Calculations on ordered InTe₀.₇₅S₀.₂₅ (Fmm2, orthorhombic) with DFT-PBEsol (remark: doubtful: the cell and its end members may not have kept one structure) yield an energy relative to the composition-weighted average of InTe and InS in their I4/mcm forms of 18.63 meV/atom.